First-principles data

We ran r2SCAN shifted to the HSE06 gap on stannite copper cadmium germanium sulfide and found that its calculated absorption onset energy minus bandgap is 0.03 eV, its direct-transition absorption onset at α = 10 × 10⁴ cm⁻¹ is 2.61 eV, its direct contribution to the absorption coefficient at 589 nm is 5.1 per μm and its photovoltaic efficiency limit of a 0.5 μm film from direct optical transitions is 29.1 %.